Calculated properties

crystal, case, functional, remark, energy of the +1/0 transition level relative to the valence-band edge of Si0.75Ge0.25 [eV], conduction band minimum of Si0.75Ge0.25 minus the (+1/0) charge transition level [eV], (+1/0) charge transition level above the a-SiO2 VBM [eV], "separation between the amorphous SiO2 conduction-band edge and the +1/0 trap level, E_C − E_t [eV]", energy of the 0/-1 transition level relative to the valence-band edge of Si0.75Ge0.25 [eV], conduction band minimum of Si0.75Ge0.25 minus the (0/-1) charge transition level [eV]
interstitial H near the interface of SiO2 on Si0.75Ge0.25(001) strained to Si, "0.9 Å from interface 2 inside Si0.75Ge0.25, charge-dependent bonding: 2 Si at +1, 1 Si at -1", HSE06, one site in one model; a metastable level; this method missed its lab check, 0.76, 0.15, 5.15, 2.32, 0.42, 0.49